Simulation summary

Compound & System & Theory & Remark & Hole capture barrier E$_b$ (classical, CCD, initial charge state q = 0) [eV] \\
\hline
gallium nitride & Mn$_\text{Ga}$–Sn$_\text{Ga}$ center, N↑ − N↓ equivalent to 4 μB at q = +1 and 5 μB at q = 0 & r²SCAN & from an extrapolated curve; such barriers missed their lab check, and real ones can be far lower & 0.12 \\